{"formula": "alpha-aluminum(III) oxide", "case": "V_{O}–Cl_{O} pair, minimum-energy configuration at every charge state", "xc": "HSE06 hybrid DFT", "remark": "the pair may not be bound; its two charges lie on unlike sites or axes; not checked against measurements", "(2+/+) defect level above the top of the valence band [eV]": 3.55, "pressure dependence of the (+2/+1) level above E_V, d(E_T − E_V)/dP [meV/GPa]": -20, "pressure coefficient of E_C − ε(+2/+1) [meV/GPa]": 71}
{"formula": "gas-phase dissociation ZrCp2Me⁻ → ZrCp2 + CH3⁻", "xc": "ωB97M-V//ωB97X-D3(BJ)", "remark": "not checked against measurements; a ground state's spin is unsure", "dissociation energy (T = 0 K) [eV]": 3.08}
{"formula": "SnO2 (P42/mnm) with Mo on 4.17% of the Sn sites (1.1×10²¹ cm⁻³)", "case": "periodic array of neutral dopants, at the undoped r2SCAN lattice, no spin-orbit coupling", "xc": "r2SCAN meta-GGA", "remark": "not checked against measurements; dopant states pin the Fermi level, so the carrier count is an estimate", "mean energy of the lowest majority-spin Mo d level in the conduction band (above the valence band edge) [eV]": 2.16, "bottom of the lowest majority-spin Mo d level in the conduction band (above the valence band edge) [eV]": 2.14, "top of the lowest majority-spin Mo d level in the conduction band (above the valence band edge) [eV]": 2.19, "occupancy f of the lowest Mo-d level in the CB (majority spin) [%]": 93, "share on Mo of the lowest majority-spin Mo d level in the conduction band [%]": 71}
{"formula": "first intermediate in the aqueous cleavage of the Si-N bond of SiH(NH2)2-NHSiH3 (a cluster model of hydrogen-rich nitride or polysilazane) by F⁻", "case": "3 further explicit waters, etchant at 1 mol/L, associative path; at this point: adduct", "xc": "ωB97M-V/SMD//B3LYP-D4", "Si-N Wiberg bond order (bond to the leaving group)": 0.73, "intrinsic atomic orbital (IAO) charge on the Si center [e]": 1.54, "charge of the departing N atom in the intrinsic atomic orbital basis [e]": -1.19, "Wiberg bond index of the newly formed Si–F bond": 0.38}
{"formula": "α-cobalt metal", "case": "Co-vacancy-assisted migration of Co-site Cu, path: the lowest for long-range travel", "xc": "RPBE", "remark": "a rival form or path lies close; this method missed its lab check", "migration volume ΔV_m = ∂E_m/∂P [Å3]": 1.8, "∂E_m/∂ε_biax in the (001) plane, tensile strain positive [meV/%]": -52, "(∂E_m/∂ε)_min over orientations, uniaxial stress along [100], tension positive [meV/%]": -41, "max. dE_m/dε over orientations (uniaxial stress ∥ [100], tensile ε > 0) [meV/%]": 37}
{"formula": "Si0.5Ge0.5(100)(2×1) at 1 ML H coverage (one H on each dimer atom)", "case": "reaction Si-H* + PCl3 → Si-Cl* + PHCl2, 1.22 nm² slab cell, gas phase at 10 Pa", "xc": "transition-state theory on optB88-vdW//r2SCAN+rVV10", "remark": "r2SCAN+rVV10 missed its lab check on sticking probabilities; one random arrangement of the alloy; the saddle covers only part of the step; with estimated vibrations", "log10(k/s⁻¹) from the adsorbed state at 250 °C": 0.8}
{"formula": "In-Ga-Zn oxide (amorphous, 10:1:1 metal atomic ratio)", "case": "In atom (bonded to 6 O at 2.07 to 2.58 Å), no defects, quench #3", "xc": "r2SCAN with semicore states", "remark": "such values missed their lab check, which had only other elements; a learned potential made the glass", "¹¹⁵In nuclear quadrupole coupling constant (C_Q) [MHz]": 205}
{"formula": "In-Ga-Zn oxide (amorphous, 2:1:3 metal atomic ratio)", "case": "In atom (bonded to 6 O; 3.24 Å from the defect) at interstitial H (charge -1; as H on metal; nearest metals In at 1.8 Å, In at 2.5 Å, In at 2.9 Å, In at 3.2 Å and Zn at 3.3 Å)", "xc": "HSE06 on r2SCAN geometries", "remark": "such values missed their lab check, which had only other elements; a learned potential made the glass; usually not the lowest form at this charge", "¹¹⁵In nuclear quadrupole coupling constant (C_Q) [MHz]": 142}
{"formula": "gaseous i-Si4H10⁺", "case": "doublet, cation of: isotetrasilane", "xc": "ωB97X-D3(BJ)", "r(Si-H) (center to ligand) [angstrom]": 1.481, "shortest Si-Si distance (center to ligand) [Å]": 2.340, "longest Si-Si distance (center to ligand) [Å]": 2.431, "smallest H-Si-Si angle (at the central atom) [degrees]": 108, "largest H-Si-Si angle (at the central atom) [degrees]": 120, "smallest Si-Si-Si angle (at the central atom) [degrees]": 78}
{"formula": "bare ruthenium(0001)", "case": "reaction MoCl5 → MoCl4* + Cl* at a full inhibitor layer of trimethoxy(propyl)silane (bound by Si(nPr)(OMe)3 → SiC6H15O3* + ½ H2; 1.9 per nm²), cell footprint 1.57 nm²", "xc": "rev-vdW-DF2//r2SCAN+rVV10", "remark": "not checked against measurements; an unconfirmed saddle; its electronic state is in doubt; the inhibitors move aside, over an unknown barrier", "transition-state energy relative to the adsorbed state [eV]": 0.11}
{"formula": "carborundum", "sg": "P6_3mc, hexagonal", "case": "F_C at the C core of the basal-plane 90° Shockley partial dislocation, 4H polytype, Burgers vector 1/3⟨1-100⟩, line along ⟨11-20⟩, glide plane (0001), core structure: glide set, with the double-period reconstruction, one defect per 12.3 Å of line", "xc": "r2SCAN meta-GGA", "F nearest-neighbour distance at the dislocation core (q = +1) [angstrom]": 1.81, "Löwdin charge on F at the dislocation core in charge state +1 [e]": -0.40, "distance of the lowest-energy site from the dislocation core centre, charge state +1 [angstrom]": 0.4, "excess Voronoi cell volume in the defect-free core at its preferred segregation site (charge state +1) [%]": -5.6}
{"formula": "gaseous GeH2(NMe2)", "case": "name: (dimethylamido)dihydridogermanium", "xc": "ωB97X-D3(BJ)", "zero-point vibrational energy (ZPVE) [eV]": 2.643}
{"formula": "interstitial H in a-InGaZnO4 cooled at a rate of 3 K ps⁻¹", "case": "S7 (168-atom structural model)", "xc": "HISS + transition-state theory with r2SCAN prefactors", "remark": "a learned potential made the glass; the activation energy is too high, to judge by measurements", "lg(D / cm² s⁻¹) at 100 °C for q = +1": -15.5, "lg(D / cm² s⁻¹) at 200 °C for q = +1": -12.6, "lg(D / cm² s⁻¹) at 300 °C for q = +1": -10.7, "lg(D / cm² s⁻¹) at 400 °C for q = +1": -9.4}
{"formula": "In-Ga-Zn oxide (amorphous, 2:3:1 metal atomic ratio)", "case": "O atom (bonded to 1 In and 2 Ga; to 2 In and 2 Ga without the defect; 2.32 Å from the defect) at an O vacancy holding one H (charge -1; as H on metal; the missing O was bonded to 2 In and 1 Ga; nearest metals Ga at 1.8 Å, In at 2.2 Å, In at 2.2 Å, Ga at 3.4 Å and In at 3.5 Å)", "xc": "LAK on r2SCAN geometries", "remark": "such values missed their lab check; a learned potential made the glass; it may ionize in a larger cell; metals trap two of the electrons, and in HSE06 such forms are almost never as stable as charge +1; includes a lasting rearrangement of the glass", "¹⁷O quadrupole coupling constant (C_Q) [MHz]": 3.34}
{"formula": "Ru in place of one Ni atom in the top plane of the ferromagnetic Ni(100) surface", "xc": "rev-vdW-DF2", "z(Ru) − z(top atoms of clean surface) [angstrom]": 0.13, "Ru displacement from the ideal lattice site [angstrom]": 0.13, "distance between Ru and the closest Ni atom [angstrom]": 2.49, "Bader charge on Ru [e]": -0.03, "change in the slab's magnetic moment [μB]": 0.9, "maximum atomic displacement d_max in the host [angstrom]": 0.03}
{"formula": "octafluorocyclobutane adsorbed on dried amorphous SiO2, with strained, exposed Si and 1.4 free OH per nm²", "case": "molecular adsorbate, areal density 0.69 nm⁻²", "xc": "HSE06-D3//r2SCAN+rVV10", "remark": "the same calculation in r2SCAN+rVV10 missed its lab check; one small patch, and a learned potential made the glass; the surface is metastable, as it has a lower form", "E_ads (negative for stable adsorption) [eV]": -0.35}
{"formula": "gas-phase reaction InH2(OMe) → InH(OMe) + H", "xc": "a collision-limit estimate on r2SCAN-D4//PBE0-D3(BJ)", "remark": "not checked against measurements", "upper limit of log10 k∞ (k∞ in s⁻¹) at 200 °C": -13.5, "upper limit of log10 k∞ (k∞ in s⁻¹) at 300 °C": -8.1, "upper limit of log10 k∞ (k∞ in s⁻¹) at 400 °C": -4.4}
{"formula": "free-standing (100) nanosheet of β-Ga2O3 (C2/m) containing 6 layers of cations", "case": "planes indexed in a 12.2 × 3.0 × 5.8 Å lattice, (2×1) surface mesh, loading of 2 NH3/35 Å² on each face", "xc": "r2SCAN+rVV10", "remark": "not checked against measurements", "mean bond length in cation plane 1 from each surface, averaged over both sides [angstrom]": 1.937, "mean bond length in cation plane 2 from each surface, averaged over both sides [angstrom]": 1.929, "mean bond length in cation plane 3 from each surface, averaged over both sides [angstrom]": 1.930}
{"formula": "WC-type tantalum(III) nitride", "case": "V_{Ta}–Zn_{Ta} pair, at the energy minimum of the migration path", "xc": "DFT (PBEsol)", "remark": "a doubtful electronic state; not checked against measurements", "defect relaxation volume [Å3]": -4.3, "m_loc (solute) [Bohr magnetons]": 0.0, "defect-induced magnetic moment change ΔM [Bohr magnetons]": 0.0}
{"formula": "wurtzite-type ZnS with cadmium substituted on 25% of the cation sites", "case": "zero external stress, random alloy modelled by one Zn36Cd12S48 SQS", "xc": "HSE06 hybrid DFT", "remark": "not checked against measurements", "√(C_33^D/ρ) [km/s]": 5.46}
{"formula": "cyclo-C(CHC)CCCHCH adsorption structure on Ir(111)", "xc": "r2SCAN+rVV10//rev-vdW-DF2", "remark": "the same calculation in rev-vdW-DF2 missed its lab check", "formation energy with CH4(g) and H2(g) as reference states [eV]": 9.03}
{"formula": "an isolated pair of neutral K and Kr atoms", "case": "lowest electronic state found, relative to the separate atoms", "xc": "scalar-relativistic CCSD(T)", "remark": "not checked against measurements", "interaction energy at a separation of 1.5 Å [eV]": 28.06, "interaction energy at a separation of 1.6 Å [eV]": 20.69, "interaction energy at a separation of 1.8 Å [eV]": 11.09, "interaction energy at a separation of 2 Å [eV]": 5.807, "interaction energy at a separation of 2.2 Å [eV]": 2.985, "interaction energy at a separation of 2.4 Å [eV]": 1.518}
{"formula": "tantalum disilicide", "sg": "P6_222, hexagonal", "case": "V_{Si}^0 defect, Si chemical potential set to that of the pure element", "xc": "r2SCAN meta-GGA", "remark": "not checked against measurements", "energy of formation [eV]": 1.9}
{"formula": "AuGaZr", "sg": "P-6m2, hexagonal", "case": "structure optimized with r2SCAN", "xc": "r2SCAN with spin–orbit coupling", "Fermi velocity averaged over the Fermi surface [×10⁵ m/s]": 3.97}